Simulation summary

According to r2SCAN ΔSCF on HSE06 geometries, an O atom (bonded to 1 Si at 1.59 Å and 2 Hf at 2.13 to 2.47 Å; 1.0 Å into the amorphous SiO2 from the SiO2/HfO2 interface nearest the channel's upper face) in a stack of HfO2 on SiO2/Si(110) (remark: atoms' shifts narrowly missed their lab check; one small model of the interface) has an O 1s BE shift (vs. mean line inside the a-SiO2 on top of the channel) of -0.91 eV.

At the HSE06 ΔSCF on r2SCAN geometries level, the O_{C}–Ge_{Si} pair in 4H-SiC (4H polytype, charge 0, on the Si site with 4 C at 1.89 to 1.90 Å and the C site with 4 Si at 1.89 Å, atom: O with 2 Si at 1.68 Å, part of the defect) (remark: such values missed their lab check) shows a ΔEB(O 1s) relative to O_C (q = +2) of -2.78 eV.

According to PBEsol ΔSCF on r2SCAN+rVV10 geometries, an O atom (bonded to H and C; accepting an H bond from O, donating an H bond to O) of intact adsorbed acetylacetone (enol) on amorphous Al2O3 with 7.2 OH per nm² (coverage 0.90 per nm²) (remark: not checked against measurements; one small patch, and a learned potential made the glass; the surface is metastable, as it has a lower form) has a core-level O 1s binding-energy shift (relative to O bonded to H and C in gaseous Hacac) of 0.49 eV.

According to LAK ΔSCF on r2SCAN geometries, an O atom (neighbours Ga at 1.83 Å (which has 4 O), Zn at 1.93 Å (3 O), Zn at 2.01 Å (4 O); 3.04 Å from the defect) at interstitial H (charge -1; as H on metal; nearest metals Zn at 1.7 Å, Zn at 1.7 Å, Ga at 2.8 Å, Zn at 3.4 Å and Ga at 3.5 Å) in InGaZnO4 (amorphous) (remark: not checked against measurements; a learned potential made the glass; usually not the lowest form at this charge; includes a lasting rearrangement of the glass; without the cell's charged background, about 0.2 eV higher per unit of positive charge) has an O 1s XPS binding energy shift vs. the mean over O atoms in the defect-free film of -0.29 eV.